| Formula | Space group | System | Theory | Remark | Result |
|---|---|---|---|---|---|
| zinc-blende cadmium(II) telluride | - | complex of an arsenic dopant on a tellurium site and a phosphorus dopant on a tellurium site (As_Te–P_Te), charge +2, atom: As with 1 P at 2.34 Å, 2 Cd at 2.65 to 2.85 Å and 1 Te at 2.71 Å, part of the defect | DFT (r2SCAN) | - | Bader charge of As (ground state) -0.21 e |
| CuAu-type InGaAs2 | - | complex of a tin dopant on an indium site and an interstitial hydrogen atom (Sn_In–H_i), In and Ga in alternate (001) planes (the real alloy is mostly random), charge 0, atom: As with 2 Ga at 2.48 to 2.50 Å, 1 Sn at 2.61 Å and 1 In at 2.64 Å, 2.6 Å from the defect | DFT (r2SCAN) | - | Bader charge of As (ground state) -0.67 e; change in the Bader charge of As (from the perfect crystal) 0.02 e |
| zinc-blende gallium monoarsenide | - | complex of a zinc dopant on a gallium site and the arsenic vacancy (Zn_Ga–V_As), charge +2, atom: As with 1 Zn at 2.38 Å and 3 Ga at 2.43 to 2.46 Å, 2.4 Å from the defect | DFT (r2SCAN) | - | Bader charge of As (ground state) -0.68 e; change in the Bader charge of As (from the perfect crystal) -0.01 e |
| zinc-blende aluminium arsenide | F-43m | complex of a beryllium dopant on an aluminum site and the arsenic vacancy (Be_Al–V_As), charge +2, atom: As with 1 Be at 2.21 Å and 3 Al at 2.45 to 2.48 Å, 2.2 Å from the defect | DFT (r2SCAN) | - | Bader charge of As (ground state) -2.04 e; change in the Bader charge of As (from the perfect crystal) -0.05 e |
| wurtzite gallium mononitride | P63mc | complex of an arsenic dopant on a nitrogen site and a zinc dopant on a gallium site (As_N–Zn_Ga), charge +1, atom: As with 3 Ga at 2.30 Å and 1 Zn at 2.35 Å, part of the defect | DFT (r2SCAN) | the ground state's spin is unsure | Bader charge of As (ground state) -0.55 e |